Simulation summary

Sn2SrCl6 (P-62m, No. 189); r²SCAN+rVV10; crystal density: 4.07 g/cc; energy relative to competing phases: 38 meV atom⁻¹; cohesive energy: 3.61 eV/atom